First-principles data

GaAl2P2As (P3m1) | HSE03 | calculated minimum direct band gap 2.178 eV
sodium niobate (NaNbO3) (R3m), +1.2% biaxial strain in the (11-20) plane | PET-OMat-S (machine-learned potential) | strain-induced change in total energy 2.277 meV/atom | half-trace of the in-plane stress tensor (compression negative) 2.270 GPa
HfSi3C4 (P3m1), at 1.5 GPa | SevenNet-l3i5 (machine-learned potential) | mean atomic volume 11.8 Å3/atom
Cs3La3Si2I4 (Cc) | DFT (r2SCAN) | calculated minimum direct band gap 0.788 eV